According to transition-state theory on r2SCAN+rVV10, the reaction MoCl5 → MoCl4* + Cl* at a full inhibitor layer of tris(dimethylamino)(methyl)silane (bound by SiMe(NMe2)3 → SiC5H15N2* + C2H6N*; 1.3 per nm²), less one molecule per cell, on clean (110) facet of Mo (supercell area 1.54 nm², p<sub>gas</sub> = 10 Pa) (remark: not checked against measurements; an upper limit; with estimated vibrations) has a log10 of the probability of reaction per gas-surface collision at 400 °C of 0.0.
According to rev-vdW-DF2//r2SCAN+rVV10, Ti(OMe)4 adsorbed on fluorinated monoclinic HfO2(-111), with 18.3 F per nm² (coverage 0.76 per nm², intact) (remark: not checked against measurements; counts from the monomer, though the vapour can be largely dimers; the surface is metastable, as it has a lower form; a bond of the surface opens) has an adsorption energy (negative if bound) of -2.10 eV.
According to r2SCAN+rVV10, the reaction Al* + 3 F* + 2 HI(g) → Al vacancy + AlFI2(g) + 2 HF(g) at a top Al atom (originally bonded to 5 F) on amorphous AlF<sub>3</sub> (A = 1.39 nm² per surface cell) (remark: this method missed its lab check on which materials etch; one site of one small amorphous model) has a net reaction energy per atom removed of 5.03 eV.
At the r2SCAN+rVV10 level, the band of the bend of SiH bonded to two C and Si (the lower in wavenumber of 2 such; one mode per cell) at the reacting site before the step C2H2(g) → C2H2* (at the two atoms of one dimer (bare Si and bare Si)) on otherwise H-covered 3C-SiC(001)-2×1 (A<sub>cell</sub> = 1.5 nm²) (remark: not checked against measurements; less sure, as it couples to atoms that were held) shows a surface-normal component of the infrared intensity per cell of 0.5 km/mol.
According to rev-vdW-DF2 with spin-orbit coupling, a bilayer of WSSe (S-W-Se from the bottom) on MoSSe (S-Mo-Se from the bottom) in AbA CbC stacking (stacking listed bottom to top, anions in uppercase, layers strained to a common in-plane lattice constant) (remark: not checked against measurements) has a VB edge position at Γ relative to E<sub>vac</sub> on the upper side of -4.709 eV, a proportion of the valence-band-edge state localised in layer 1 from the bottom of 75 %, a proportion of the valence-band-edge state localised in layer 2 from the bottom of 25 %, a CBM energy at 0.55 of the distance from Γ to K, referenced to the top-surface vacuum level of -3.667 eV, a CBM weight on layer 1 from the bottom of 13 % and a CBM weight on layer 2 from the bottom of 87 %.
At the PBEsol level, polar orthorhombic (space group No. 29) Hf<sub>0.5</sub>Zr<sub>0.5</sub>O<sub>2</sub> co-substituted with Y (3.12% of cation sites) and Sc (3.12% of cation sites) plus compensating O-site vacancies (1.56% of O sites) (cell and ions relaxed to zero stress, single Hf<sub>15</sub>Zr<sub>15</sub>YScO<sub>63</sub> SQS cell) (remark: not checked against measurements) shows a VRH bulk modulus of 210 GPa and a VRH shear modulus of 101 GPa.
According to HSE06, a boron–nitrogen defect pair (B<sub>Ga</sub>–N<sub>i</sub>) in wurtzite GaN (P6<sub>3</sub>mc, #186) (charge +1, spin 1, about Cs symmetry, nucleus: Ga with 4 N at 1.93 to 1.96 Å, 4.27 Å from the atom with the most spin, mean of 2 alike) (remark: the isotropic part lacks core polarization) has a Fermi contact term for ⁶⁹Ga of 19.1 MHz and a ⁶⁹Ga anisotropic hyperfine parameter b (A∥ = a + 2b) of 1.91 MHz.
At the r2SCAN+rVV10 level, monoclinic (P21/c) HfO2 with Sn on 6.25% of the cation sites (clamped to the polar phase's (111) plane at -2% biaxial strain, in its own lowest orientation, one quasi-random Hf30Sn2O64 cell) (remark: the monoclinic phase is strongly distorted) shows a crystal density of 10.056 g cm⁻³ and an effective polar phonon wavenumber of 315 cm⁻¹.
According to r²SCAN, an In atom (bonded to 5 O and 1 H; to 6 O without the defect; 1.94 Å from the defect) at interstitial H (charge -1; as H on metal; nearest metals Zn at 1.7 Å, In at 1.9 Å, In at 3.0 Å, In at 3.3 Å and Ga at 3.4 Å) in amorphous oxide with a metal composition of In:Ga:Zn = 3:1:1 (remark: not checked against measurements; a learned potential made the glass; usually not the lowest form at this charge; without the cell's charged background, about 0.2 eV higher per unit of positive charge; with the core hole its sign may differ) has an initial-state In 1s core-level shift (CLS) from the mean In binding energy in the defect-free film of 0.27 eV and an initial-state contribution to the In 1s binding energy shift, referenced to the same atom with no defect present of 0.26 eV.
At the r²SCAN level, CuSrP (P6<sub>3</sub>/mmc, #194) (r2SCAN-relaxed structure) (remark: its Fermi surface is small, so slight doping could change this greatly; it has a gap, or nearly one, in some functional, so may be no metal) shows a Sharvin conductance per unit area through the (0001) plane of 0.0119 ×10¹⁵ S/m², a Sharvin conductance per unit area through the (10-10) plane of 0.0255 ×10¹⁵ S/m², a Sharvin conductance per unit area through the (11-20) plane of 0.0255 ×10¹⁵ S/m² and a Sharvin conductance per unit area through the (10-11) plane of 0.0240 ×10¹⁵ S/m².
According to HSE06, a carbon interstitial (C<sub>i</sub>) in diamond cubic Si (Fd-3m, #227) (charge +1, spin 1/2, about C2v symmetry, nucleus: Si with 4 Si at 2.29 to 2.36 Å, 3.39 Å from the atom with the most spin, mean of 2 alike) (remark: the isotropic part lacks core polarization) has a weakest principal silicon-29 hyperfine coupling of -26.5 MHz, a ²⁹Si principal hyperfine coupling constant (intermediate in magnitude) of -27.1 MHz and a ²⁹Si HF tensor principal value A<sub>ii</sub> (largest in magnitude) of -44.9 MHz.
According to r2SCAN+rVV10, wurtzite GaN with Dy on 4.17% of the cation sites (stress-free, one quasi-random Ga46Dy2N48 cell) (remark: not checked against measurements) has a static dielectric constant perpendicular to c at fixed strain of 9.82 and a κ<sub>33</sub> (static, fixed strain) of 10.92.
At the B2GP-PLYP-D3(BJ)//ωB97X-D3(BJ) level, electron-impact cracking of SiH<sub>3</sub>(NCO) gas to SiH<sub>2</sub>(NCO)⁺ + H + 2e⁻ (remark: not checked against measurements) shows a thermochemical onset at 0 K of 11.35 eV.
According to r2SCAN+rVV10, B1-phase GaN with Gd occupying 4.17% of cation sites (cell and ions relaxed to zero stress, single Ga<sub>46</sub>Gd<sub>2</sub>N<sub>48</sub> SQS cell) (remark: this method missed its lab check) has an energy relative to the wurtzite phase of 831.7 meV per formula unit.
At the HSE06 on r2SCAN geometries level, an O atom (bonded to 1 In, 1 Ga and 1 Zn; 3.62 Å from the defect) at an O vacancy holding one H (charge -1; as H on metal; the missing O was bonded to 1 In, 1 Ga and 2 Zn; nearest metals Zn at 1.9 Å, Ga at 1.9 Å, In at 2.3 Å, Zn at 2.4 Å and Ga at 3.5 Å) in amorphous InGaZnO<sub>4</sub> with a low mass density of 5.53 g cm⁻³ (remark: such values missed their lab check; a learned potential made the glass; it may ionize in a larger cell; metals trap two of the electrons, and in HSE06 such forms are almost never as stable as charge +1) shows a ¹⁷O QCC (C_Q) of 5.53 MHz.
At the r2SCAN on r2SCAN+rVV10 geometries level, a surface O atom (bonded to 2 Zn, and to Al of the adsorbate; 0.2 Å above the adsorbate-free surface's top heavy atom) beside the adsorbed product of the step O-H* + AlCl3 → O-AlCl2* + HCl on hydroxylated (0001) slab of wurtzite ZnO (bridging OH: 5.6 nm⁻²) (at a coverage of 0.92/nm²) (remark: the slab has an unscreened polarization field; the product may have lower forms) shows a Bader charge on O in the ground state of -1.46 e and a Bader charge on O in the core-hole state, including the charge of the hole of -0.86 e.
According to r2SCAN+rVV10, N<sub>2</sub>H<sub>4</sub> on TiN(111) capped by 1 ML O in the N lattice sites of the next layer (molecular adsorption, coverage 1.08 nm⁻²) (remark: an idealized termination) has a deformation energy of the surface of 0.64 eV, a deformation energy of the adsorbate of 0.15 eV, an E<sub>int</sub> between the deformed adsorbate and surface of -1.78 eV, a ΔE<sub>c</sub>,nl on adsorption (nonlocal dispersion term) of -0.21 eV, a zero-point vibrational energy difference upon adsorption of 0.11 eV and a maximum adsorbate vibrational wavenumber (harmonic approximation) of 3524 cm⁻¹.
At the transition-state theory on r2SCAN+rVV10 level, trimethylaluminium adsorbed on a full inhibitor layer of (dimethylamino)trimethylsilane (bound by SiMe3(NMe2) + H* → SiC3H9* + C2H7N; 2.8 per nm²), less one molecule per cell, on amorphous SiO2 with 4.1 OH per nm² (1.45 nm² cell) (remark: not checked against measurements; one patch of a glass that a learned potential made; the slab has a lower form; with estimated vibrations) shows an Arrhenius activation energy for molecular desorption (250 °C) of 0.91 eV, a log10(A<sub>des</sub> / s⁻¹) for molecular desorption at 250 °C of 19.2, a log10 of the rate constant for non-dissociative desorption in s⁻¹ at 150 °C of 8.3, a log10 of the rate constant for non-dissociative desorption in s⁻¹ at 250 °C of 10.4 and a log10 of the rate constant for non-dissociative desorption in s⁻¹ at 350 °C of 11.8.
According to harmonic transition-state theory on RPBE//rev-vdW-DF2, the reaction Ti(N(CH3)2)3(Cp)* → Ti(CH3NCH2)(N(CH3)2)2(Cp)* + H* on Si-terminated C54-TiSi2(111) (remark: the barrier may be too low, as DFT didn't follow the whole path; the reactant is unbound in this method, so this means little) has a lg(k<sub>fwd</sub>/s⁻¹) at 200 °C of 0.2, a lg(k<sub>fwd</sub>/s⁻¹) at 300 °C of 2.4 and a lg(k<sub>fwd</sub>/s⁻¹) at 400 °C of 3.9.
At the HSE06 level, V_O + N near the interface of a-Al<sub>2</sub>O<sub>3</sub> on a-InGaZn<sub>4</sub>O<sub>7</sub> (6.4 Å into the a-InGaZn<sub>4</sub>O<sub>7</sub> from interface 1) (remark: one site in one model; a lower structure may be missing; includes a wider rearrangement of the stack; not checked against measurements) shows an energy required to remove the N atom to a free neutral atom at fixed defect charge +2 of 2.62 eV, an energy gain on capture of a free N atom (positive if bound), Fermi level at the a-InGaZn<sub>4</sub>O<sub>7</sub> valence band maximum of 3.82 eV and a N binding energy with E<sub>F</sub> at midgap of a-InGaZn<sub>4</sub>O<sub>7</sub> (free-atom reference, positive = bound) of 2.62 eV.
According to PBEsol on rescaled r2SCAN geometries, a freestanding 0.69-nm-thick (100)-oriented thin film of ZrN (Fm-3m, #225) (3 monolayers, 300 K, transport along [011]) (remark: not checked against measurements) has a width-normalised Sharvin conductance G<sub>Sh</sub>/W of 8.89 G₀/nm, a ballistic electrical conductance divided by cross-section area of 1.01 ×10¹⁵ S/m², a ballistic G/A as a fraction of the bulk value of 0.882 and a σ/σ<sub>bulk</sub> in the constant relaxation time approximation with τ = τ<sub>bulk</sub> of 0.784.
According to PBE0-D3(BJ), gaseous SnMe3(hmds) (hmds: bis(trimethylsilyl)amido) has a r(Sn-C) between the central atom and the ligand of 2.146 angstrom, a r(Sn-N) between the central atom and the ligand of 2.069 angstrom, an intrinsic atomic orbital charge on the central Sn of 1.26 e and a QTAIM atomic charge q(Sn) at the central atom of 1.75 e.
At the r²SCAN level, an In atom (bonded to 5 O; 3.56 Å from the defect) at interstitial H (charge -1; as H on metal; nearest metals Zn at 1.7 Å, Zn at 1.7 Å, Zn at 1.8 Å, Zn at 2.8 Å and In at 3.2 Å) in amorphous In-Zn-O with In:Zn = 1:2 (remark: such values missed their lab check, which had only other elements; a learned potential made the glass; it may ionize in a larger cell; usually not the lowest form at this charge) shows a ¹¹⁵In quadrupole coupling C_Q (eQV_zz/h) of 133 MHz and a quadrupolar asymmetry of 0.56.
According to ωB97M-V//r2SCAN+rVV10, the etch step *AsH2 + *AsH → *As + AsH3(g) (AsH3 forming from AsH2 and a neighbouring AsH; once the site has reacted with 3 HF) on bare In0.5Ga0.5As(110) (1.46 nm² cell) (remark: not checked against measurements; the alloy is an ordered stand-in; the initial surface may have a lower form) has a ΔE<sub>rxn</sub> including desorption of the products of 1.61 eV and an energy of reaction to the adsorbed products, desorption energy not included of 0.67 eV.
According to HSE06 on r2SCAN geometries, InGaZnO4 (R3m) with Al on 25% of the Ga sites (3.1×10²¹ cm⁻³) (crystal with Ga and Zn in separate layers, periodic array of neutral dopants, at the undoped r2SCAN lattice, no spin-orbit coupling) (remark: not checked against measurements) has a ratio of free-carrier concentration in the host bands to dopant concentration of 0.00, a calculated undoped band-gap energy E<sub>g0</sub> of 2.996 eV and a calculated lowest unoccupied minus highest occupied band energy in the doped supercell over the k-point set of 3.120 eV.
According to PBEsol on rescaled r2SCAN geometries, interstitial N in Hf (P63/mmc) (most stable site, N next to 6 Hf, N taken from N2 gas) (remark: the same calculation in r2SCAN missed its lab check on heats of solution) has a dissolution energy neglecting zero-point vibrations of -4.13 eV and a zero-point-corrected dissolution energy (zero-point term from r²SCAN) of -4.11 eV.
According to rev-vdW-DF2 on r2SCAN+rVV10 geometries, one H2 molecule in a-TiO<sub>2</sub> (at the bottleneck of one simulation cell, within a ring of 5 Ti and 5 O, centered 1.64 Å from the nearest atom of the unperturbed glass, shortest contact H···O 1.85 Å) (remark: not checked against measurements; a learned potential made the glass; for the intact gas, which may also react with the glass; a lower path may be missing) has an activation energy of permeability (peak of the lowest-barrier path across the glass, gas-phase reference) of 1.78 eV and an overall diffusion barrier along the optimal minimum-energy path (MEP) through the glass, referenced to the lowest-energy site of 1.69 eV.
According to r2SCAN+rVV10, CaZrO<sub>3</sub> perovskite ((111)-oriented film under +2% biaxial strain, space group P21/c, pseudocubic setting with a ≤ b ≤ c) (remark: this method missed its lab check; r2SCAN+rVV10 missed a lab check of how strain shifts anatase's soft mode) has an a-axis soft-mode frequency of 177 cm⁻¹, a soft-mode frequency (E ∥ b) of 177 cm⁻¹, a frequency of the soft mode polarized along c of 88 cm⁻¹, a relative contribution of the soft mode to the lattice dielectric constant along a of 0.14, a relative contribution of the soft mode to the lattice dielectric constant along b of 0.14 and a relative contribution of the soft mode to the lattice dielectric constant along c of 0.64.
At the r2SCAN ΔSCF on r2SCAN+rVV10 geometries level, a Cl atom (in Cl3Hf; bonded to Hf, and to Zr of the surface; accepting an H bond from O) of the adsorbed product of the step O-H* + HfCl4 → O-HfCl3* + HCl on hydroxylated monoclinic ZrO<sub>2</sub> (-111) facet with 4.5 μ-OH groups per nm² (at a coverage of 0.75/nm²) (remark: its lab check passed, but had no case like this; the product may have lower forms) shows a Cl 2p3/2 binding energy (referenced to the vacuum level of the adsorbate-free surface, calibrated to one measured line) of 203.44 eV.
According to harmonic transition-state theory on r2SCAN+rVV10//rev-vdW-DF2, the decomposition of surface-bound CHCHCHCHCH to surface-bound CHCHCHCCH and hydrogen adatom on Cu(111) (remark: the same calculation in rev-vdW-DF2 missed its lab check on barriers; the barrier may be too low, as DFT didn't follow the whole path) has a lg(k<sub>fwd</sub>/s⁻¹) at 200 °C of -0.7, a lg(k<sub>fwd</sub>/s⁻¹) at 300 °C of 1.8, a lg(k<sub>fwd</sub>/s⁻¹) at 400 °C of 3.6 and a log10(k<sub>rev</sub>/s⁻¹) at 300 °C, per site at unit coverages of 4.0.
According to transition-state theory on r2SCAN+rVV10, the reaction Si-Si + H2O → Si-OH + H-Si of one molecule with one Si-Si bond in Si<sub>52</sub>N<sub>56</sub>H<sub>16</sub> model of Si-rich a-SiN:H with 13% hydrogen content (for one 2.58 Å bond taken as typical, between an attacked Si with 3 N and 1 Si nearest neighbours and a leaving Si with 3 N and 1 Si at 100°, 117° and 123° to the bond) (remark: not checked against measurements; the glass is a bond-switching model; other bonds change too; the highest of 2 saddles; no tunnelling or back reaction) has a log10(A/s⁻¹) at 25 °C (ZPE term included in A) of 15.5, an intrinsic rate constant at 400 °C with the molecule in place at the bond (log10 of the value in s⁻¹) of 3.7, a log10 of the rate in s⁻¹, normalized per bond, at the equilibrium gas loading for 1 bar and 400 °C of -7.0, a log10(A/s⁻¹) at 400 °C (ZPE term included in A) of 14.3, an intrinsic rate constant at 900 °C with the molecule in place at the bond (log10 of the value in s⁻¹) of 7.9 and a log10 of the rate in s⁻¹, normalized per bond, at the equilibrium gas loading for 1 bar and 900 °C of -1.9.
According to ωB97M-V/SMD//B3LYP-D4 with 12 explicit outer waters, aqueous [Ir(NH3)(H2O)5]⁴⁺ (octahedral, doublet) has a Σq_IAO(outer H2O) of 1.31 e.